Simulation summary

* transition state for gas-phase ligand exchange between Rh(CH2CHCH2)(CO)2 and SiH2Cl2 to give RhCl(CO)2 and SiH2ClCH2CHCH2, singlet path, step 1 of 2: ωB97X-D3(BJ) absolute value of the imaginary frequency 106 1/cm, additional inter-reactant Rh–Si bond distance 2.60 Å, Mayer bond order for the additional inter-reactant Rh-Si bond 0.41, net charge of the first reactant fragment from Hirshfeld population analysis 0.20 e
* gaseous Y(EtCp)3, name: tris(ethylcyclopentadienyl)yttrium: PBE0-D3(BJ)//ωB97X-D3(BJ) (remark: not checked against measurements) IP_vert 6.66 eV, IE_ad 6.57 eV
* wet-etch step in which aqueous OH⁻ breaks the Si-O bond of SiH3-OSiH3 (a cluster representing HSQ), 3 further explicit waters, etchant at 1 mol/L, associative path: ωB97M-V/SMD//B3LYP-D4 (remark: this method missed its lab check) electronic energy of the reactant complex relative to the isolated reactants -18.5 kJ/mol, ΔE_elec of TS1 (Si–O formation, H transfer) vs. separated reactants -25.3 kJ/mol, electronic energy of INT (adduct) relative to infinitely separated reactants -65.7 kJ/mol, ΔE(TS2, Si–O cleavage) relative to separated reactants -53.6 kJ/mol, Eel(product complex) − Eel(separated reactants) -66.3 kJ/mol
* gas-phase reaction [Cu(OMe)]2 → 2 Cu(OMe): a collision-limit estimate on r2SCAN-D4//PBE0-D3(BJ) (remark: not checked against measurements) log10(k∞,max/s⁻¹) at 200 °C -6.7, log10(k∞,max/s⁻¹) at 300 °C -2.5, log10(k∞,max/s⁻¹) at 400 °C 0.6
* amorphous SiO2 with 4.1 OH/nm², reaction O-[C3H9Si]* + TaCl5 → O-TaCl4* + [C3H9Si]Cl at a full inhibitor layer of (dimethylamino)trimethylsilane (bound by SiMe3(NMe2) + H* → SiC3H9* + C2H7N; 2.8 per nm²), less one molecule per cell,, 1.45 nm² cell, gas at 10 Pa: transition-state theory on optB88-vdW//r2SCAN+rVV10 (remark: not checked against measurements; one patch of a glass that a learned potential made; the slab has a lower form; with estimated vibrations) lg(k/s⁻¹) for the reaction starting from the adsorbed state, 400 °C 0.3
* hexagonal Co [P63/mmc], (0001) cleavage with Zr replacing Co atoms at the fracture plane, 4.78 Zr per nm² or 1 per 4 primitive cells of the plane, neutral cell, cut between atomic planes 1.98 Å apart: RPBE on rescaled PBEsol geometries (remark: not checked against measurements) relaxed work of separation W_sep (both surfaces combined) 3.11 J m-2
* gas-phase dissociation AuCl(CNMe)⁻ → AuCl⁻ + CNMe, CNMe: methyl isocyanide: ωB97M-V//ωB97X-D3(BJ) (remark: not checked against measurements) D(0 K) 1.21 eV
* gaseous Bi(SiH3), name: (silyl)bismuth: ωB97X-D3(BJ) Hirshfeld charge of the bismuth atom 0.07 e, Hirshfeld (stockholder) charge q on the silyl ligand -0.07 e, Bi Hirshfeld spin population 1.85, integrated Hirshfeld spin density on the silyl group 0.15
* pristine Si(100) with tilted dimers in a p(2×2) arrangement, reaction GeH4 → GeH3* + H*, 1.18 nm² cell, gas at 10 Pa: transition-state theory on HSE06-D3(BJ)//r2SCAN+rVV10 (remark: r2SCAN+rVV10 missed its lab check on sticking probabilities; a lower path may exist) Arrhenius activation energy of the reaction from the adsorbed state at 250 °C 0.38 eV, lg(k/s⁻¹) for the reaction starting from the adsorbed state, 250 °C 8.7, log10 of the back-reaction rate constant in s⁻¹ at 250 °C -8.3, log10 of the reactive sticking probability at 250 °C -1.2
* O dangling bond with two Hf back bonds close to the interface of amorphous HfO2 on monolayer WS2, 1.1 Å into the amorphous HfO2 from interface 2, total charge 0, reaction: O-H + H′2 → O-H′ + HH′: HSE06+D3(BJ) + transition-state theory with a kT/h prefactor (remark: one path at one site in one model; not checked against measurements) lg(kf/s⁻¹), ZPE-corrected, at 125 °C -22.0, lg(kf/s⁻¹), ZPE-corrected, at 400 °C -7.5, log10 of the ZPE-corrected reverse rate constant in s⁻¹ at 125 °C -22.0, log10 of the ZPE-corrected reverse rate constant in s⁻¹ at 400 °C -7.5
* gas-phase dissociation ZrCp(NH2) → Zr(NH2) + Cp: B2GP-PLYP-D3(BJ)//ωB97X-D3(BJ) (remark: not checked against measurements; a ground state's spin is unsure; spin-contaminated) bond dissociation energy at 0 K 4.69 eV
* α-PbO2-type TiO2 with 1 La for Ti and 1 P for Ti in 8 formula units, lowest arrangement found, stress-free, space group P1: r2SCAN+rVV10 (remark: not checked against measurements; the α-PbO2-type cell is probably only metastable; the α-PbO2-type cell is partly reconstructed; the α-PbO2-type cell's phonons weren't tested) average distance from Ti to its bonded neighbors 1.886 Å, effective co-ordination number of titanium 4.7, average distance from La to its bonded neighbors 2.486 Å, effective co-ordination number of lanthanum 6.3, average distance from P to its bonded neighbors 1.538 Å, effective co-ordination number of phosphorus 4
* cubic AlP, gallium-for-aluminum substitution, neutral: HSE06 isotropic on-site force constant of Ga 10.5 eV/Å²
* Mo5As4 [I4/m], r2SCAN structure: PBEsol + Boltzmann transport with a constant relaxation time (remark: the same calculation in r2SCAN missed its lab check on Hall coefficients for a constant mean free path; a component's sign depends on the scattering that is assumed; so anisotropic that a polycrystal's value can lie far from the mean) ordinary Hall coefficient for B ∥ a and ωcτ ≪ 1 at 295 K (RH < 0 for electrons) -3.58 ×10⁻¹⁰ m³/C, 295 K low-field ordinary Hall coefficient (B along c, electrons negative, holes positive) -2.53 ×10⁻¹⁰ m³/C, direction-averaged ordinary low-field Hall coefficient RH at 295 K (negative for electrons) -3.23 ×10⁻¹⁰ m³/C
* adsorption system BH2OC(CH3)(CHC(CH3)(O)) on molybdenum (321): RPBE//rev-vdW-DF2 (remark: the same calculation in rev-vdW-DF2 missed its lab check on binding energies) harmonic free energy of adsorption at 10 Pa and 200 °C -0.49 eV, harmonic free energy of adsorption at 10 Pa and 300 °C -0.18 eV, harmonic free energy of adsorption at 10 Pa and 400 °C 0.12 eV
* one added water molecule (whole or as two hydroxyls) in amorphous InGaZnO4 (cooled at 3 K/ps), at a site beside a void where it rests at charge 0 as two hydroxyls, with O bonded to Ga at 1.90 Å, In at 2.29 Å, and O bonded to Ga at 1.99 Å, Ga at 2.05 Å, Zn at 2.21 Å, Fermi level at the conduction band minimum, against water vapour: HISS (remark: a learned potential made the glass; not checked against measurements, and a related check on crystals missed; without dispersion; one site in one model) energy required to form the defect in charge state 0 -0.74 eV
* elementary step Ta(NH2)F2(ad) → TaF2(ad) + NH2(ad) on ε-TaN(10-11) terminated by N atoms: RPBE//rev-vdW-DF2 (remark: this method puts whole depositions too far uphill) energy of reaction with all species adsorbed separately -0.24 eV
* gas-phase reaction InH2(SMe) → InH + MeSH: ωB97M(2)//PBE0-D3(BJ) (remark: not checked against measurements) heat of reaction at 298 K (ΔH, negative if exothermic) 88.6 kJ/mol
* gas-phase reaction [Cu(iPr-amd)]2 → 2 Cu(iPr-amd), iPr-amd: N,N'-diisopropylacetamidinato: r2SCAN-D4//PBE0-D3(BJ) (remark: not checked against measurements; the functionals disagree widely) ΔH_diss at 298 K 457.5 kJ/mol
* wurtzite GaN containing 8.33 at.% lanthanum relative to total cations, (0001) film at -3% biaxial strain, one quasi-random Ga44La4N48 cell: r2SCAN+rVV10 mean net Bader charge of Ga 1.66 e, mean net Bader charge of La 1.83 e, mean net Bader charge of N -1.67 e
* SiO2/Si0.5Ge0.5(001) system with the in-plane lattice parameter fixed to that of Si, Si atom (bonded to 4 O at 1.61 to 1.62 Å; 5.9 Å into the amorphous SiO2 from the interface) in a stack: HSE06 ΔSCF (remark: atoms' shifts narrowly missed their lab check; one small model of the interface; the alloy is an ordered stand-in; the frozen core made Si's shifts 12% too large in test molecules; includes this model's interface dipole) EB − ⟨EB⟩ for Si 2p (average taken inside the Si0.5Ge0.5) 4.17 eV
* elementary step CCO* + * → C2* + O* on Pt(111): r2SCAN+rVV10//rev-vdW-DF2 (remark: the same calculation in rev-vdW-DF2 missed its lab check) activation energy from the adsorbed reactant 3.76 eV
* rhombohedral-stacked MoS2 bilayer in the AbA BcB configuration, sites lettered from the bottom, anions in capitals, in an applied vertical field D/ε0, positive upward, atoms held fixed, steps are vacuum above minus below, without the applied field's own drop: HSE06 on r2SCAN+rVV10 geometries (remark: not checked against measurements) potential step at an applied field of -2 V/nm -2074.0 mV, potential step at an applied field of 0 V/nm -49.7 mV, potential step at an applied field of 2 V/nm 1974.3 mV
* beta-Si3N4, aluminum-for-silicon substitution, charge 0, spin 1/2, about Cs symmetry, nucleus: Si with 4 N at 1.73 to 1.74 Å, 3.36 Å from the atom with the most spin, mean of 4 alike: PBEsol on HSE06 geometries Voronoi spin population of the atom 0.001 electrons
* AlMe3 adsorbed on a free monolayer of WSe2, coverage 0.66 per nm², intact: RPA+rSE@PBEsol//r2SCAN+rVV10 (remark: not checked against measurements; counts from the monomer, though the vapour can be largely dimers) adsorption energy E_ads (negative = exothermic) -0.52 eV
* amorphous 1:2:1 indium-gallium-zinc oxide, Ga atom (bonded to 4 O; to 5 O without the defect; 2.31 Å from the defect) at an O vacancy holding one H (charge -1; as H on metal; the missing O was bonded to 3 Ga; nearest metals Ga at 1.4 Å, Zn at 2.0 Å, Ga at 2.3 Å, Zn at 3.0 Å and Ga at 3.2 Å): r2SCAN (remark: not checked against measurements; a learned potential made the glass; metals trap two of the electrons, and in HSE06 such forms are almost never as stable as charge +1; without the cell's charged background, about 0.2 eV higher per unit of positive charge; with the core hole its sign may differ) ΔEB(Ga 1s, initial state) with respect to the pristine-film Ga average 0.10 eV, ΔEB(Ga 1s, initial state) with respect to the same site in the defect-free cell 0.20 eV
* rearranged, initially bare monoclinic HfO2(001) surface at an adsorbed HBr coverage of 5.7 nm⁻², 1.05 nm² cell: r2SCAN+rVV10 (remark: a rebuilt layer, which a real surface needn't reach) Bader charge state (average net charge) of newly added H attached to 1 O 0.62 e, average H-O distance for added H with 1 bonded O neighbors 0.970 Å
* gas-phase ligand exchange Ru(EtCp)2 + Al(CH3)3 → Ru(EtCp)(CH3) + Al(EtCp)(CH3)2: PW6B95-D3(BJ)//ωB97X-D3(BJ) (remark: not checked against measurements) heat of reaction ΔH at 298 K 292.9 kJ/mol
* BCl3 adsorbed on Ru(0001): detailed balance with unit sticking on rev-vdW-DF2 (remark: this method missed its lab check on binding energies) log10 of the desorption rate constant in s⁻¹ at 200 °C -0.9, log10 of the desorption rate constant in s⁻¹ at 300 °C 2.0, log10 of the desorption rate constant in s⁻¹ at 400 °C 4.1
* proton sitting on O at the 180° domain wall parallel to (010) in the polar orthorhombic Pca2₁ phase of Hf0.5Zr0.5O2, with the tetragonal pattern kept and the polar layers in register, cations ordered in planes that alternate along c, charge +1, defect at (0.25, 0.75, 0.25) of the non-polar parent's cell, 3-fold O site, one defect per 53 Å² of wall: PBEsol on r2SCAN+rVV10 geometries (remark: not checked against measurements; the proton changes its anion as the wall passes; uncorrected for its images' field, which can attract the wall) unsigned energy difference of the defect between the two domains 0.019 eV
* the reactant complex of the gas-phase protolysis Al(CH3)2Cl + HCOOH → Al(HCOO)(CH3)Cl + CH4, singlet: r2SCAN-D4//ωB97X-D3(BJ) (remark: not checked against measurements) enthalpy relative to the separated reactants at 298 K -118.5 kJ/mol
* pristine TiN(100), reaction [C2H3O2]* + Mo(cht)(CO)3 → [C2H3O2]Mo(cht)(CO)2* + CO (Mo(cht)(CO)3 = tricarbonyl(cycloheptatriene)molybdenum) at a full inhibitor layer of acetic acid (bound by AcOH → C2H3O2* + ½ H2; 5.6 per nm²), 1.78 nm² cell, gas at 10 Pa: transition-state theory on rev-vdW-DF2//r2SCAN+rVV10 (remark: not checked against measurements; from a constrained structure, not a true saddle; the final products' energy is unknown; with estimated vibrations) log10 of the net rate per site in s⁻¹ at 150 °C, for this reaction in the absence of competing ones -53.6, log10 of the net rate per site in s⁻¹ at 250 °C, for this reaction in the absence of competing ones -44.0, log10 of the net rate per site in s⁻¹ at 350 °C, for this reaction in the absence of competing ones -37.4